In₈N₅As₃ [P3m1, no. 156], neutral point defect Vac_N (site 1 of 5), 48-atom simulation cell by GGA-PBEsol => D(E) averaged from about 0.4 eV below to about 0.4 eV above EF 0.172 states/eV per atom